[HSE] chalcopyrite AgAlS2(110) surface, d_slab = 6.0 Å: electron affinity = 4.03 eV
[HSE06@PBE] MgHgS2 (R3m), (11-20) surface, 4.1 Å film: electron affinity = 3.36 eV
[r²SCAN] zincblende CuCl(110) surface, d_slab = 5.6 Å: electron affinity = 3.72 eV
[PBE+D3(BJ)] InGaSeTe (R3m), sheet, 1 layer (remark: doubtful): electron affinity = 3.71 eV
[HSE06@PBE] In2AlN3 (Cmc21), (100) surface, 15.3 Å film: electron affinity = 4.15 eV
[GGA-PBE] In2PSb, thin film exposing the (11-20) face, around 9 Å thick, {110} surface in the parent cubic setting: electron affinity = 4.01 eV
[GGA-PBE] orthorhombic SrTaNO2(010) surface (Pmc21), d_slab = 5.7 Å: electron affinity = 0.81 eV
[GGA-PBEsol] monoclinic Na2ZnSnO4(010) surface (C2/m), d_slab = 6.3 Å: electron affinity = 3.78 eV